First-principles data

HSE06 hybrid DFT gives Pd incorporated on the Sr sublattice in cubic SrTiO3 in #221 a nearest-neighbour Pd–O distance, charge state -1 of 2.29 angstrom, an off-center distance of the Pd dopant, charge state -1 of 0.47 angstrom, a nearest-neighbour Pd–O distance, charge state -2 of 2.65 angstrom and an off-center distance of the Pd dopant, charge state -2 of 0.23 angstrom. DD-RSH-CAM predicts that Pd incorporated on the Zr sublattice in HfZrO4 in #65 has a nearest-neighbour Pd–O distance, charge state -3 of 2.23 angstrom, an off-center distance of the Pd dopant, charge state -3 of 0.00 angstrom, a nearest-neighbour Pd–O distance, charge state -4 of 2.01 angstrom and an off-center distance of the Pd dopant, charge state -4 of 1.24 angstrom.